Simulation summary

crystal; symmetry; system; theory; remark; surface energy per unit area [J m⁻²]
(211) Fe6Al2C surface; Fm-3m; -; DFT (PBEsol); perhaps lowered by a distortion; 2.6
(11-2) SrGdMnFeO6 surface; P21; -; r2SCAN+U; may be polar; 1.4
(11-23) Tl4In2Se5 surface; P31m; -; r2SCAN+rVV10; -; 0.4
(010) CuMnVO4 surface; Pnma; alternative slab cut; r2SCAN+U+rVV10; perhaps lowered by a distortion; 0.7
(101) Ti4Cr2InGe surface; P-4m2; -; DFT (r2SCAN); -; 2.0
RbSrBr3; Pnma; (001) surface; DFT (r2SCAN); -; 0.2
(100) TiCo2Be surface; Fm-3m; spin-paired calculation; DFT (r2SCAN); -; 3.2
(001) Cs10CrO5(N3)5F surface; P1; spin-paired calculation; r2SCAN+rVV10; perhaps lowered by a distortion; 0.2